DFT results

| Crystal | System | Method | Remark | Result |
|---|---|---|---|---|
| amorphous InZnO_x (In/Zn = 5/1) | O atom (bonded to 3 In; to 4 In without the defect; 3.82 Å from the defect) at interstitial H (charge -1; as a hydroxyl; nearest metals In at 2.6 Å, In at 2.8 Å, In at 2.8 Å, In at 2.8 Å and In at 2.8 Å) | r²SCAN | such values missed their lab check; a learned potential made the glass; it may ionize in a larger cell; metals trap two of the electrons, and in HSE06 such forms are almost never as stable as charge +1; includes a lasting rearrangement of the glass | C_Q(¹⁷O) 5.04 MHz; quadrupole asymmetry parameter η 0.52 |
| a-InGaZnO (In:Ga:Zn = 3:2:1) | O atom (bonded to 4 In; 2.53 Å from the defect) at an O vacancy holding one H (charge -1; as H on metal; the missing O was bonded to 4 In; nearest metals In at 1.9 Å, In at 2.1 Å, In at 2.4 Å, In at 2.9 Å and Ga at 3.5 Å) | LAK on r2SCAN geometries | such values missed their lab check; a learned potential made the glass; it may ionize in a larger cell; metals trap two of the electrons, and in HSE06 such forms are almost never as stable as charge +1 | C_Q(¹⁷O) 2.24 MHz |
| amorphous InGaO_x (In/Ga = 1/5) | O atom (bonded to 4 Ga at 1.87 to 2.18 Å), defect-free, quenched sample 8 | r2SCAN with semicore states | such values missed their lab check; a learned potential made the glass | C_Q(¹⁷O) -2.61 MHz |
| a-InGaZnO (In:Ga:Zn = 2:1:3) | O atom (bonded to 1 In, 1 Ga and 1 Zn; to 2 In, 1 Ga and 1 Zn without the defect; 2.65 Å from the defect) at an O vacancy holding two H (charge +2; as one H on metal and a hydroxyl; the missing O was bonded to 4 In; nearest metals In at 2.2 Å, In at 2.2 Å, In at 2.5 Å, Zn at 3.0 Å and In at 3.1 Å) | LAK on r2SCAN geometries | such values missed their lab check; a learned potential made the glass; includes a lasting rearrangement of the glass | C_Q(¹⁷O) 4.33 MHz |
| amorphous In-Ga-Zn oxide (In:Ga:Zn = 2:3:1) | O atom (bonded to 2 In, 1 Ga and 1 Zn; 2.15 Å from the defect) at an O vacancy with one H 6.0 Å away (charge -1; as H on metal; the missing O was bonded to 1 In and 2 Ga; the metals nearest to the vacant site are In at 2.0 Å, Zn at 2.3 Å, Ga at 2.5 Å, Ga at 3.0 Å and In at 3.1 Å) | LAK on r2SCAN geometries | such values missed their lab check; a learned potential made the glass; it may ionize in a larger cell; metals trap two of the electrons, and in HSE06 such forms are almost never as stable as charge +1 | C_Q(¹⁷O) 3.31 MHz |
| amorphous InGaO_x (In/Ga = 1/2) | O atom (bonded to 1 In and 2 Ga; 3.38 Å from the defect) at an O vacancy (charge 0; the missing O was bonded to 2 In and 1 Ga; nearest metals Ga at 1.4 Å, In at 2.1 Å, In at 2.5 Å, Ga at 2.9 Å and Ga at 3.3 Å) | LAK on r2SCAN geometries | such values missed their lab check; a learned potential made the glass; the sign means little, as η is near 1 | C_Q(¹⁷O) 4.81 MHz |
| amorphous InZnO_x (In/Zn = 2/1) | O atom (neighbours In at 2.08 Å (which has 5 O), In at 2.09 Å (5 O), In at 2.13 Å (5 O); 2.63 Å from the defect) at an O vacancy holding one H (charge +1; as H on metal; the missing O was bonded to 3 In and 1 Zn; nearest metals In at 2.1 Å, In at 2.2 Å, In at 2.5 Å, Zn at 2.7 Å and In at 3.6 Å) | HSE06 on r2SCAN geometries | such values missed their lab check; a learned potential made the glass; includes a lasting rearrangement of the glass | C_Q(¹⁷O) 4.83 MHz; quadrupole asymmetry parameter η 0.38 |
| amorphous GaZnO_x (Ga/Zn = 1/1) | O atom (bonded to 3 Ga; 2.98 Å from the defect) at an O vacancy (charge 0; the missing O was bonded to 2 Ga and 1 Zn; nearest metals Ga at 1.4 Å, Zn at 1.8 Å, Ga at 2.0 Å, Zn at 3.1 Å and Zn at 3.2 Å) | r²SCAN | such values missed their lab check; a learned potential made the glass | C_Q(¹⁷O) 5.97 MHz; quadrupole asymmetry parameter η 0.18 |
| amorphous GaZnO_x (Ga/Zn = 5/1) | O atom (bonded to 2 Ga and 1 Zn; 3.76 Å from the defect) at interstitial H (charge -1; as a hydroxyl; nearest metals Ga at 2.4 Å, Ga at 2.6 Å, Zn at 2.6 Å, Ga at 2.7 Å and Zn at 2.9 Å) | LAK on r2SCAN geometries | such values missed their lab check; a learned potential made the glass; metals trap two of the electrons; includes a lasting rearrangement of the glass | C_Q(¹⁷O) 4.68 MHz |
| amorphous GaZnO_x (Ga/Zn = 1/5) | O atom (bonded to 2 Ga and 2 Zn; 3.27 Å from the defect) at an O vacancy holding one H (charge -1; as H on metal; the missing O was bonded to 1 Ga and 2 Zn; nearest metals Ga at 1.5 Å, Zn at 1.5 Å, Zn at 1.9 Å, Zn at 3.1 Å and Zn at 3.2 Å) | r²SCAN | such values missed their lab check; a learned potential made the glass; it may ionize in a larger cell; metals trap two of the electrons, and in HSE06 such forms are almost never as stable as charge +1; the sign means little, as η is near 1 | C_Q(¹⁷O) 1.37 MHz; quadrupole asymmetry parameter η 0.92 |
| a-InGaZnO (In:Ga:Zn = 1:4:1) | O atom (bonded to 1 In and 2 Ga; 2.89 Å from the defect) at interstitial H (charge -1; as H on metal; nearest metals In at 1.9 Å, In at 2.1 Å, Ga at 2.8 Å, In at 3.0 Å and Ga at 3.0 Å) | HSE06 on r2SCAN geometries | such values missed their lab check; a learned potential made the glass; usually not the lowest form at this charge | C_Q(¹⁷O) 5.29 MHz |
| amorphous In-Zn oxide (In:Zn = 1:2) | O atom (bonded to 1 In and 3 Zn; 3.31 Å from the defect) at an O vacancy holding one H (charge +1; as H on metal; the missing O was bonded to 2 In and 2 Zn; nearest metals Zn at 2.0 Å, In at 2.1 Å, Zn at 2.1 Å, In at 2.5 Å and Zn at 2.9 Å) | r²SCAN | such values missed their lab check; a learned potential made the glass | C_Q(¹⁷O) -1.72 MHz; quadrupole asymmetry parameter η 0.58 |